Calculated properties

Task: estimate the r2SCAN result for an O atom (of a hydroxyl; neighbours Zn at 1.93 Å (which has 4 O), Ga at 1.96 Å (5 O); H at 0.981 Å; 0.98 Å from the defect) at interstitial H (charge -1; as a hydroxyl; nearest metals Ga at 2.4 Å, Zn at 2.5 Å, Zn at 2.5 Å, Zn at 2.9 Å and Ga at 3.1 Å) in amorphous InGaZnO4 of low density (5.53 g/cm³) (remark: not checked against measurements; a learned potential made the glass; it may ionize in a larger cell; metals trap two of the electrons, and in HSE06 such forms are almost never as stable as charge +1; includes a lasting rearrangement of the glass; without the cell's charged background, about 0.2 eV higher per unit of positive charge; with the core hole its sign may differ).
Answer: ΔEB(O 1s, initial state) with respect to the pristine-film O average 0.14 eV and initial-state ΔBE(O 1s) vs. the same atom without the defect 0.28 eV